DFT results

crystal & system & method & closest platinum–oxygen distance, charge state -2 [Å] & distance of the Pt atom from the lattice site, charge -2 [Å] & closest platinum–oxygen distance, charge state -4 [Å] & distance of the Pt atom from the lattice site, charge -4 [Å] \\
\hline
baddeleyite (ZrO$_2$) & Pt$_{Zr}$ & DD-RSH-CAM & 1.97 & 0.86 & 1.92 & 1.43 \\